Simulation summary

Within r2SCAN+rVV10, Pb$_2$NaCsI$_6$ [R3] is found to have a mean Bader basin volume (Cs) of 41.9 Å³, a mean Bader basin volume (Na) of 11.1 Å³, a mean Bader basin volume (Pb) of 27.0 Å³ and a mean Bader basin volume (I) of 55.7 Å³.
Within r2SCAN, BiSc$_4$Sb$_2$As [P2/m] is found to have a nearest neighbours (Sc–As) of 2.82 Å, a nearest neighbours (Sc–Sb) of 2.88 Å and a nearest neighbours (Sc–Bi) of 2.93 Å.
tetragonal CoLa$_2$O$_4$ [I4/mmm] was studied in r2SCAN+U shifted to the HSE06 gap, where its computed onset above band gap equals 1.22 eV, its onset of direct absorption at 10 per μm equals 4.42 eV, its direct absorption at 589 nm equals 0.00 per μm and its efficiency of an ideal solar cell 0.5 μm thick by direct absorption equals 2.0 %.
Within r2SCAN+rVV10, BaCuAs [P63/mmc] is found to have a quadrupole coupling size (Cu) of 59.9 MHz, a highest NQR line (Cu) of 30.0 MHz, a field gradient Vzz (As) of -7.35 ×10²¹ V/m², a field gradient's asymmetry (As) of 0.00, a quadrupole coupling size (As) of 55.2 MHz and a highest NQR line (As) of 27.6 MHz.
Within r2SCAN+U, MnZn$_2$SiO$_6$ [P2$_1$] is found to have a magnetisation of 0.32 T.
PtRb$_2$Br$_3$Cl [Amm2] was studied in r2SCAN+rVV10, where its nearest neighbours (Pt–Cl) equals 2.33 Å, its nearest neighbours (Pt–Br) equals 2.44 Å and its nearest neighbours (Rb–Cl) equals 3.32 Å.
ThSe [Fm-3m] was studied in r2SCAN+rVV10, where its states at the Fermi level per eV per atom of its element (Th 6d) equals 0.75, its states at the Fermi level per eV per atom of its element (Th 5f) equals 0.51 and its states at the Fermi level per eV per atom of its element (Se 4p) equals 0.039.
The 155Gd Mössbauer spectrum of Gd$_2$BaSi$_2$S$_8$ [Cc] was studied in r2SCAN, where its mean isomer shift against a source in SmPd3 equals 0.61 mm/s.
Sc8CoPt2 [C2/m] was studied in r2SCAN, where its mean Bader basin volume (Sc) equals 13.4 Å³, its mean Bader basin volume (Co) equals 37.8 Å³ and its mean Bader basin volume (Pt) equals 38.8 Å³.
Within r2SCAN, ZnCa [Cmcm] is found to have a resistivity times mean free path along worst axis of 20.0 ×10⁻¹⁶ Ω m².
Sn$_3$Ir$_4$MgSr$_2$ [P-4m2] was studied in r2SCAN, where its mean Bader charge (Sr) equals 1.42 e, its mean Bader charge (Mg) equals 1.55 e, its mean Bader charge (Ir) equals -1.42 e and its mean Bader charge (Sn) equals 0.43 e.
MgPbK$_2$Cl$_6$ [P2$_1$/c] was studied in r2SCAN+rVV10, where its electrons per atom (filled shells, K 3p) equals 6.0, its band centre from the valence band top (filled shells, K 3p) equals -11.52 eV, its electrons per atom (filled shells, Pb 6s) equals 2.0, its band centre from the valence band top (filled shells, Pb 6s) equals -5.60 eV, its electrons per atom (filled shells, Pb 6p) equals 1.2 and its electrons per atom (filled shells, Cl 3p) equals 5.7.